Calculated properties

Hf0.75Zr0.25O2:Sr (Pca2₁, 3.12% cation-site substitution, 1.56% of O sites vacant for charge balance), zero stress, one Hf23Zr8SrO63 SQS supercell, coherent switching, oxygen moving across the cation planes, Pbcm pathway; r2SCAN+rVV10 (remark: not checked against measurements); transition-state energy for polarization switching, relative to the initial polar state 152.0 meV per formula unit; energy difference between the reversed and initial states at fixed dopant positions -1.6 meV per formula unit; Ps along c (ΔP/2) 65.5 μC cm⁻²
decomposition of adsorbed Ni(CH3)Cl to adsorbed NiCl and adsorbed CH3 on the Ni(111) surface; rev-vdW-DF2; stretched Ni-C bond length in the TS geometry (bond breaking) 2.70 Å; imaginary frequency of the transition state (magnitude, rigid slab) 88 cm-1; q_Bader(ads) at the TS -0.42 e; ZPE difference between transition state and initial state -0.02 eV
amorphous 1:1:4 indium-gallium-zinc oxide, O atom (bonded to 1 In, 1 Ga and 2 Zn; 3.42 Å from the defect) at interstitial H (charge +1; as a hydroxyl; nearest metals Zn at 2.3 Å, Ga at 2.4 Å, Zn at 2.5 Å, Ga at 2.6 Å and Zn at 3.1 Å); r²SCAN (remark: not checked against measurements; a learned potential made the glass; includes a lasting rearrangement of the glass; without the cell's charged background, about 0.2 eV higher per unit of positive charge; with the core hole its sign may differ); O 1s BE shift (initial state only) vs. mean O BE of the defect-free film 0.26 eV; initial-state oxygen 1s core-electron binding energy minus that of the same atom without the defect -0.17 eV
bare Pnma-NiSi(010) (shortest cell edge along b), I atom (bonded to Si of the surface) of reacted TiI4 (split into I2Ti (on Ni and Si), I (on Si) and I (on Ni)), 0.89 nm⁻² coverage; PBEsol ΔSCF on r2SCAN+rVV10 geometries (remark: not checked against measurements; the thin slab distorts; the surface is metastable, as it has a lower form; other products may be lower); core-level I 3d5/2 binding-energy shift (relative to I bonded to Ti in gaseous titanium tetraiodide, after adding the adsorbate-free surface's work function) -2.15 eV
HBr adsorbed on Cu(100) with 0.5 ML Cl in fourfold hollow sites, c(2×2), adsorbed as the whole molecule, 0.99 per square nanometre; r2SCAN+rVV10; surface preparation energy (distortion to the adsorption geometry) 0.00 eV; energy cost of distorting the adsorbate from its free geometry to its adsorbed geometry 0.00 eV; interaction energy of adsorbate and substrate frozen in their adsorbed geometries -0.18 eV; non-local dispersion part of the adsorption energy -0.11 eV; adsorption ΔZPE 0.02 eV; highest harmonic wavenumber of the adsorbate 2560 cm-1
monoclinic ZrO2, (C_{O}–Ti_{Zr}) defect complex, most stable geometry for each charge state; DD-r2SCAN (remark: its two charges lie on unlike sites or axes; not checked against measurements); (2+/2-) transition level above the valence band 3.60 eV; ∂(ε(+2/-2) − E_VBM)/∂P 14 meV/GPa; rate of change with pressure of EC − ET for the (+2/-2) level -12 meV/GPa
adsorbate-free Mo(110) surface, ordered monolayer of the alcohol C10H5F17O (R-OH → RO* + ½ H2, R = 1H,1H,2H,2H-perfluorodecyl); optB88-vdW on rev-vdW-DF2 geometries (remark: not checked against measurements; a small difference, which magnifies errors); incremental reaction energy per added molecule (2.38 → 2.86 nm⁻², negative if exothermic) -3.3 eV; incremental reaction energy per added molecule (2.86 → 3.58 nm⁻², negative if exothermic) -2.8 eV
OH-terminated α-cristobalite SiO2(101) with 4.9 single Si-OH groups per nm², band of the antisymmetric N-C stretch of CH3 bonded to N (mixed with the rock of CH3 bonded to N; the lower in wavenumber of 2 such; one mode per cell) at the reacting site before the step O-Hf(C5H5)(NMe2)2* → O-HfH(C5H5)(NMe2)* + MeN=CH2 (earlier: HfCp(NMe2)3 binds at O-H and loses NMe2 as HNMe2), A_cell = 1.6 nm²; r2SCAN+rVV10 (remark: such values missed their lab check in r2SCAN+rVV10); harmonic wavenumber 1131 cm-1